DFT results

formula & space group & case & theory & remark & result \\
\hline
orthorhombic Hf4C3O & Cmmm, no. 65 & - & HSE06 hybrid DFT & - & mean density of states in a window of roughly ±0.4 eV centred on EF 0.186 states/eV per atom \\
tetragonal TiTaRu6 & P4/mmm, no. 123 & neutral Ta-site vacancy, periodic cell with 32 atoms & r2SCAN meta-GGA & - & mean density of states in a window of roughly ±0.4 eV centred on EF 1.188 states/eV per atom \\
tetragonal MgZnGaAl2 & I4mm, no. 107 & - & r2SCAN+SOC & - & mean density of states in a window of roughly ±0.4 eV centred on EF 0.212 states/eV per atom \\
hexagonal Ta4V3 & P6/mmm, no. 191 & neutral Ta antisite on the vanadium site, periodic cell with 28 atoms & vdW-DF3-opt2 & - & mean density of states in a window of roughly ±0.4 eV centred on EF 1.042 states/eV per atom \\
cubic Ba2NbMoO6 & Fm-3m, no. 225 & substitutional Ga impurity at the Mo site, 1 in every 4 substituted & SCAN+rVV10 & - & mean density of states in a window of roughly ±0.4 eV centred on EF 0.083 states/eV per atom; near-EF spin polarization 36.12 %; cell spin magnetic moment 8.842 Bohr magnetons; maximum local spin moment 2.178 Bohr magnetons \\
tetragonal SrAl12 & I4/mmm, no. 139 & neutral Sr-site vacancy, periodic cell with 52 atoms & DFT-LDA & - & mean density of states in a window of roughly ±0.4 eV centred on EF 0.419 states/eV per atom \\
hexagonal MgZr6Sn & P-6m2, no. 187 & substitutional In impurity at the Sn site, 1 in every 6 substituted & DFT (PBEsol) & - & mean density of states in a window of roughly ±0.4 eV centred on EF 0.932 states/eV per atom \\
Y3AlN & Pm-3m & Ga substituting for Al, 1 in 7 & optPBE-vdW & - & mean density of states in a window of roughly ±0.4 eV centred on EF 0.396 states/eV per atom \\
tetragonal Ca2Ir4ZnSi3 & P-4m2, no. 115 & - & r2SCAN meta-GGA & - & mean density of states in a window of roughly ±0.4 eV centred on EF 0.330 states/eV per atom \\
Ca2Rh3As & R-3m & Ni substituting for Rh, 1 in 12 & HSE06 hybrid DFT & - & mean density of states in a window of roughly ±0.4 eV centred on EF 0.363 states/eV per atom \\
SrAgSi & P63/mmc & neutral Ag vacancy, 24-atom cell & DFT (PBEsol) & - & mean density of states in a window of roughly ±0.4 eV centred on EF 0.771 states/eV per atom \\
tetragonal NbCr2Pd9 & P4/mmm, no. 123 & neutral Pd antisite on the Nb site, periodic cell with 48 atoms & r2SCAN meta-GGA & - & mean density of states in a window of roughly ±0.4 eV centred on EF 0.965 states/eV per atom; near-EF spin polarization 37.07 %; cell spin magnetic moment 25.53 Bohr magnetons; maximum local spin moment 3.508 Bohr magnetons \\
monoclinic Pd8AuZn2 & C2/m, no. 12 & - & HISS & - & mean density of states in a window of roughly ±0.4 eV centred on EF 0.414 states/eV per atom \\
tetragonal SrMg2AuGa & I4mm, no. 107 & neutral Au antisite on the Ga site, periodic cell with 25 atoms & optB88-vdW & - & mean density of states in a window of roughly ±0.4 eV centred on EF 0.542 states/eV per atom \\
orthorhombic In2GeO & Fdd2, no. 43 & - & HSE06 hybrid DFT & doubtful: the average over energy may be far from the value at the Fermi level itself, and can even change the other way & mean density of states in a window of roughly ±0.4 eV centred on EF 0.097 states/eV per atom \\
NbRu2Al & Fm-3m & - & HSEsol & - & mean density of states in a window of roughly ±0.4 eV centred on EF 0.025 states/eV per atom \\